Copper incorporated on the bismuth sublattice (7-fold site) in beta-bismuth niobate (1 of 4 replaced) was studied in BEEF-vdW (remark: doubtful: it includes the strain energy of another functional's geometry), where its energy of substitution equals 3.17 eV.

The (101) surface of Ti4TaAl5 [P4/mmm] (8.3 Å film) was studied in AM05, where its N(E) within ~0.2 eV of E_F equals 1.031 states/eV per atom.

Within r²SCAN, the Cu₄Si (1 1 0) surface [#87] (4.0 Å thin film) is found to have a N(E) within ~0.2 eV of E_F of 0.476 states/eV per atom.

HfTiSi₂ [#5] was studied in LAK, where its N(E) within ~0.4 eV of E_F equals 0.358 states/eV per atom.

Within GGA-PBEsol, the Pd₄SiP (1 1 0) surface [#141] (6.0 Å thin film) is found to have a vacuum work function of 4.68 eV.

Within r2SCAN+SOC, the AgInSn₂ (1 1 0) surface [#123] (7.0 Å thin film) is found to have a vacuum work function of 4.31 eV.

Within PET-MAD-S 1.6 (machine-learned potential), the Nb₅GaSn₂ (1 0 0) surface [#15] (10.6 Å thin film) is found to have a surface formation energy of 2.01 J m-2.

Within GGA-PBEsol, InGa₄AsSb₄ [#160] (remark: without LO-TO splitting) is found to have a highest Γ-point phonon frequency of 242 cm-1.

Within PET-OMAD-S (machine-learned potential), MgY₂S₃ [#164] is found to have an elastic modulus C44 of 64.25 GPa, a ν_VRH of 0.286, an aggregate compressional wave velocity V_P of 5.867 km/s, a shear sound speed (polycrystalline) of 3.210 km/s and an elastic-constant Debye temperature T_D of 396.1 K.

Within r²SCAN, arsenic incorporated on the sulfur sublattice (site 1 of 4) in CsCrP₂S₇ [#5] (1 of 28 replaced) is found to have a length of lattice vector a of 8.656 Å, a b lattice parameter of 9.674 Å, a unit-cell parameter c of 7.018 Å, an average distance from the impurity site to the 2 nearest atoms of 2.304 Å and a relative change in mean atomic volume of 1.564 %.

CaIn₂Te₂S₂ [#5] was studied in GAM (remark: doubtful: it includes the strain energy of another functional's geometry), where its heat of formation equals -0.55 eV/atom.

Within HSE, a (112̄0)-cut slab of CaAuAs (film thickness ~11 Å, plane indexed on the ordered lattice) is found to have a computed band gap of 0.00 eV.

Hf₂WSi₂ [#127] was studied in r2SCAN+SOC, where its average volume per atom equals 16.5 Å³/atom.

the V₂Ru (0001) surface [#164] (13.3 Å thin film) was studied in PBEsol+DMFT, where its long-time d-shell moment in the paramagnet (maximum over sites) equals 0.523 μB, its largest instantaneous d-electron local moment equals 2.032 μB and its quasiparticle mass enhancement equals 1.309.

Within r²SCAN, the (11-20) surface of MgCo4Ga3 [R-3m] (4.0 Å film) (remark: doubtful) is found to have a surface formation energy of 1.38 J m-2.

KInP [#2] was studied in r²SCAN (remark: doubtful), where its CBM effective mass equals 0.25 mₑ.